Calculated properties

corundum (aluminum(III) oxide), P_Al, charge -3, spin 1/2, about C1 symmetry, nucleus: O with 3 Al at 1.82 to 1.87 Å and 1 P at 1.87 Å, 1.87 Å from the atom with the most spin; DD-PBE0 on HSE06 geometries (remark: this charge is never the stable one); ¹⁷O hyperfine coupling (Axx + Ayy + Azz)/3: -48.7 MHz; A_dip(¹⁷O) (A∥ = A_iso + 2A_dip): -11.3 MHz; ¹⁷O CQ: 1.52 MHz; Voronoi spin population of the atom: 0.076 electrons
surface reaction NH2NH_ads → NH2_ads + NH_ads over Ru(10-11); harmonic transition-state theory on r2SCAN+rVV10//rev-vdW-DF2 (remark: the same calculation in rev-vdW-DF2 missed its lab check on barriers); log10 of the forward rate constant in s⁻¹ at 200 °C: 8.0; log10 of the forward rate constant in s⁻¹ at 300 °C: 9.0; log10 of the forward rate constant in s⁻¹ at 400 °C: 9.7; log10 of the site-normalized backward rate constant in s⁻¹ at unit coverages, 300 °C: -9.2
Mo(110) slab with a p(2×1) array of O adatoms in threefold-coordinated hollows (½ monolayer), N atom (bonded to 2 H and C, and to Mo of the surface) of intact adsorbed aniline, coverage 0.89 per nm²; RPBE ΔSCF on r2SCAN+rVV10 geometries (remark: not checked against measurements); core-level N 1s binding-energy shift (relative to N bonded to 2 H and C in gaseous aniline, after adding the adsorbate-free surface's work function): -0.10 eV
low-density a-InGaZnO4 model with ρ = 5.53 g·cm⁻³, O atom (bonded to 2 Ga and 1 Zn at 1.84 to 1.93 Å), defect-free, quenched sample 3; r2SCAN with semicore states (remark: such values missed their lab check; a learned potential made the glass); ¹⁷O NMR quadrupolar coupling parameter C_Q: 6.10 MHz